Calculated properties

crystal & case & functional & remark & peak energy of the proposed reaction pathway with respect to the gaseous reactant [eV] \\
\hline
MoF6* → MoF5* + F* on Mo(321) & - & optB88-vdW//rev-vdW-DF2 & the same calculation in rev-vdW-DF2 missed its lab check; it probably has a faster way to split; no saddle, as the path falls straight to the products; a reactant or product has no intact minimum; further bonds break past the saddle & -3.59 \\
Si3H8(ads) → SiH3SiHSiH3(ads) + H(ads) on CoSi(100) with mixed Co/Si termination & - & r2SCAN+rVV10//rev-vdW-DF2 & the same calculation in rev-vdW-DF2 missed its lab check; it probably has a faster way to split; no saddle was found on the path; the slab's lower magnetic state isn't used & -3.70 \\
reaction Ti(N(CH3)2)3(Cp)* → Ti(N(CH3)2)3* + (Cp)* on Al-terminated γ-TiAl(110) & - & RPBE//rev-vdW-DF2 & no saddle, and the path may rise further & 1.44 \\
transfer of the acetylacetonate ligand from adsorbed Al(CH3CH(CH2)CH3)2(acac) to the Al/Ir-terminated IrAl(110) surface to leave adsorbed Al(CH3CH(CH2)CH3)2 & acac: acetylacetonate & RPBE//rev-vdW-DF2 & an earlier saddle may be higher; no saddle, and the path may rise further & 1.69 \\